DFT results

compound & space group & case & functional & remark & result \\
\hline
RbPd4S2 & Cmmm & (010) surface & DFT (r2SCAN) & - & adsorption energy of C by r2SCAN 2.893 eV; adsorption energy of CH3 by r2SCAN 1.37 eV; adsorption energy of C less that of CH3 by r2SCAN 1.53 eV \\
Th2Ir2Si & C2/c & (11-1) surface, slab: large & DFT (r2SCAN) & - & adsorption energy of C by r2SCAN 1.44 eV; adsorption energy of O by r2SCAN -2.99 eV; adsorption energy of C less that of O by r2SCAN 4.429 eV \\
TaNb4Ni4P4 & I4/m & - & DFT (r2SCAN) & +1.61 eV and +3.01 eV on other faces & adsorption energy of C by r2SCAN 1.59 eV \\
RhSb2 & P21/c & (010) surface, slab: large & DFT (r2SCAN) & - & adsorption energy of C by r2SCAN 3.81 eV; adsorption energy of O by r2SCAN 0.80 eV; adsorption energy of C less that of O by r2SCAN 3.01 eV \\